| Compound | Symmetry | Theory | Remark | K/G | Longitudinal sound velocity [km s⁻¹] | Transverse wave speed cT [km s⁻¹] | Debye-averaged speed of sound [km s⁻¹] | θD [K] | Glass limit of κ_lat [W/mK] |
|---|---|---|---|---|---|---|---|---|---|
| Zr₃NiAu₂Al₃ | P6̄2m | DFT (r2SCAN) | metallic, and in good metals electrons carry most of the heat | 2.07 | 5.33 | 2.89 | 3.22 | 368 | 0.91 |